orthorhombic Be2 Ni1 Zr1 [Cmcm, No. 63] / r²SCAN / magnetization M 0.00 μB per atom
tetragonal Pt2 Y2 Zr1 [P4/mbm, No. 127] / r²SCAN / magnetization M 0.00 μB per atom